Formula & Space group & System & Theory & Calculated band gap [eV] & experiment \\
\hline
KLiCrO4 & I-4, tetragonal & - & HSE06 & 4.66 & - \\
Pt4Pd3Sb & I4/mmm, tetragonal & (100) surface plane, 4.0 Å film & HSE06 & 0.00 & - \\
LaSb2 & P4/nmm & (100) surface, 9.0 Å film & PBEsol & 0.00 & bulk LaSb2 (Cmce): band gap 0 eV (a metal, no gap) \\
V2Ru & - & film with its surfaces parallel to the (0001) planes, about 13 Å thick ({111} on the underlying cubic axes), with Nb for the outermost V & HISS & 0.00 & - \\
ordered Cd0.5Hg0.5S0.5Se0.5 & P3m1, trigonal & (11-20) surface plane, 4.2 Å film & HSEsol & 2.60 & - \\
LaMnSbO6 & P312, trigonal & - & r2SCAN+SOC & 2.61 & - \\
Ru3GeSi2 & P4/mmm & (110) surface, 8.3 Å film & r2SCAN-L & 0.00 & - \\
In2AlAs2Sb & I-4m2, tetragonal & (100) surface plane, 10.8 Å film & PBEsol+D3(BJ) & 0.50 & - \\